Compound; Case; Theory; Remark; ΔE_ads (negative for stable adsorption) [eV]
O₂ adsorbed on CH₃-precovered Ru(0001) with 5.9 CH₃ per nm²; periodic surface cell of 1.02 square nanometres; r2SCAN+rVV10//rev-vdW-DF2; "the same calculation in rev-vdW-DF2 missed its lab check on clean surfaces; an adsorbed state may be short-lived"; -2.19